Simulation summary

1. near-interface H interstitial in HfSiO4/Si(001), depth 0.2 Å in a-HfSiO4 from interface 1, top Si(001) face/HfSiO4, binds to 1 Si in charge state +1 and to 1 Si in charge state -1: HISS (remark: one site in one model; its rebonding leaves an atom further out short of a bond; not converged with the cell's size; its depth differs with its charge; the same calculation in HSE06 missed its lab check) effective correlation energy U (charge 0) -1.58 eV
2. Co5 adsorbed on clean wurtzite ZnO(10-10), most favorable lying-down configuration: r2SCAN+rVV10 shortest Co-Co distance within the cluster 2.09 Å, shortest distance to a surface O atom 1.88 Å, net Bader charge on the cluster 1.05 e, net Hirshfeld spin moment on the cluster 10.6 μB, adhesion energy against the free cluster frozen in this shape (positive if bound) 7.63 eV